DFT results

GaAs [F-43m], fixed GaP cell
functional: SCAN
calculated smallest direct gap: 1.586 eV
expt.: unstrained GaAs (zincblende, F-43m): band gap = 1.5 eV

Al2TeSe [R3m]
functional: PBE+D3(BJ)
elastic constant C13: 10.66 GPa
elastic constant C33: 33.30 GPa
elastic constant C44: 8.99 GPa
Poisson's ratio (Hill average): 0.249

B12GeC2 [Cm], uniaxial strain ∥ [001]: +2.4%
functional: DFT-PBEsol
longest distance from Ge to its first shell of neighbours: 2.129 Å
mean transverse strain: -0.538 %

Sc3AlN4 [R-3m]
functional: HSEsol
calculated band gap: 1.17 eV

Hf2CN [P-3m1]
functional: PET-MAD-S 1.6 (machine-learned potential)
remark: without LO-TO splitting
highest zone-center phonon frequency: 694 cm⁻¹

LaSb5O12 [R-3m], -1.2% equibiaxial strain in (0001)
functional: revPBE
mean electron effective mass: 1.03 electron masses

BiSeBr [Pnma]
functional: rVV10
mean electron effective mass: 0.29 electron masses

zinc-blende AlP [F-43m]
functional: GW (G0W0@PBE)
calculated band gap: 2.28 eV
expt.: band gap = 2.42 eV (298 K)

NiI2, two-dimensional structure
functional: PW91+U
ionization potential: 5.99 eV

GeSi2O6 [C222], uniaxial strain ∥ [001]: +1.5%
functional: rigid-ion Morse (force field)
volume: 14.9 Å³ per atom

Ta2Nb3MoC6 [P3m1], -2% equibiaxial strain in (11-20)
functional: PET-OMat-S (machine-learned potential)
volume: 10.9 Å³ per atom

Y2GaN3 [I4/mmm]
functional: DFT-PBEsol
density: 6.132 g/cm³
mean distance to the nearest neighbour: 2.183 Å
lattice constant a: 3.376 Å
lattice constant c: 13.76 Å
mean distance from the Ga site to its 6 nearest neighbours: 2.317 Å

Ta3Hf2C5 [C2/m]
functional: DFT-PBEsol
remark: doubtful: it includes the strain energy of another functional's geometry
formation energy: -0.82 eV per atom

B2 NiAl
functional: DFT-PBEsol
density of states within about 0.2 eV of the Fermi level: 0.407 states/eV per atom
mean Fermi velocity: 7.473 10⁵ m/s

Ga4Se3S [P3m1]
functional: r2SCAN+D3(BJ)
shear modulus (Hill average): 20.27 GPa
Young's modulus (Hill average): 50.33 GPa
elastic constant C11: 107.8 GPa
elastic constant C12: 27.88 GPa
elastic constant C13: 9.11 GPa

PtCo2Ni [P4/mmm]
functional: WC
density of states within about 0.2 eV of the Fermi level: 1.072 states/eV per atom
mean Fermi velocity: 3.190 10⁵ m/s
spin polarisation near the Fermi level: -66.14 %
largest spin moment on one atom: 1.838 μB